Calculated properties

At the DFT (LDA) level, Ga2Al2P3As [P3m1] shows a lowest optical phonon at the zone centre (negative if imaginary) of 52.72 cm⁻¹.
According to r²SCAN+D3(BJ), Hf6TeSe3 [Amm2] ((001)-plane biaxial strain: +1.5%, cell clamped out of plane) has a mean distance to the nearest neighbour of 2.779 Å, a shortest distance from Te to its first shell of neighbours of 2.903 Å and a longest distance from Te to its first shell of neighbours of 3.089 Å.
According to HSE12s, IrCu2Al [F-43m] has a density of states within about 0.2 eV of the Fermi level of 0.266 states/eV per atom, a mean Fermi velocity of 9.542 10⁵ m/s, a shear modulus (Hill average) of 34.51 GPa, a Young's modulus (Hill average) of 97.33 GPa, an elastic constant C11 of 182.8 GPa and an elastic constant C12 of 179.4 GPa.
At the rev-vdW-DF2+U level, ZrTiGe2O8 [Immm] (at 2.5 GPa) shows a volume of 10.8 Å³ per atom.
At the PET-MAD-S 1.6+D3(BJ) (machine-learned potential) level, CsRbH4N2 [Pm] (biaxial ε∥ = -1.5%, (001) plane) shows an energy relative to the unstrained cell of 0.551 meV/atom and a mean in-plane stress, positive in tension of -0.358 GPa.
According to DFT-PBEsol, chalcopyrite CdGeP2 [I-42d] has a lowest optical phonon at the zone centre (negative if imaginary) of 60.14 cm⁻¹.
At the DFT-PBEsol level, weberite-type La3TaO7 (uniaxial [010] strain of -3%) shows a static permittivity of 40.8.
At the DFT-PBEsol level, BaCaZnAg [Amm2] shows a Poisson's ratio (Hill average) of 0.319, a longitudinal speed of sound in a polycrystal of 2.929 km/s, a transverse speed of sound in a polycrystal of 1.511 km/s and an elastic Debye temperature of 162.1 K.
According to DFT-PBEsol, Rb2CsTcO4 [I-4] has a shear modulus (Hill average) of 9.58 GPa, a Young's modulus (Hill average) of 25.75 GPa, an elastic constant C11 of 61.64 GPa, an elastic constant C12 of 22.71 GPa and an elastic constant C13 of 23.50 GPa.
According to DFT-r2SCAN, KInH2 [Cmcm] (remark: doubtful) has a hole mass (harmonic mean over directions) of 0.324 m_e.
At the DFT-PBEsol level, Eu2Mg2SiGe [Pmc21] shows a bulk modulus of 52 GPa.
At the DFT-HSE06 level, ScInZn2Rh2O8 [C2/m] shows a density of 6.413 g/cm³, a mean distance to the nearest neighbour of 2.020 Å, a lattice constant a of 10.38 Å, a lattice constant b of 6.126 Å, a lattice constant c of 6.165 Å and a β of the conventional cell of 124.4 °.
According to DFT-r2SCAN, InBiO4 [Cmmm] (biaxial ε∥ = -0.75%, (001) plane) has a lattice constant a of 6.744 Å, a lattice constant b of 6.999 Å, a lattice constant c of 3.366 Å, a density of 8.106 g/cm³, a mean distance to the nearest neighbour of 2.097 Å and a shortest distance from O to its first shell of neighbours of 2.048 Å.
According to AK13, BeS [P4/nmm] (at the lattice parameters of BeSe) has a calculated smallest direct gap of 5.057 eV.
At the SevenNet-0 (machine-learned potential) level, MgHg4Se2Te3 [I-4m2] shows an energy of formation of -0.38 eV per atom.
According to DFT-HSE06, PdCo8 [I4/mmm] (remark: doubtful: it relaxed to a cell whose proportions differ from the given one's by over 8%) has a density of states within about 0.2 eV of the Fermi level of 0.220 states/eV per atom, a spin polarisation near the Fermi level of -22.35 % and a largest spin moment on one atom of 2.208 μB.